DFT-HSE06 gives PbGe2S2Se (Cmc2_1) (at the lattice parameters of PbSn2S2Se) a calculated Eg (direct) of 1.809 eV.